compound, symmetry, functional, wavenumber of the lowest-lying optical phonon at the Brillouin zone centre (negative if imaginary) [cm-1]
HfK2PbTe4, P2/m, BEEF-vdW, 28.04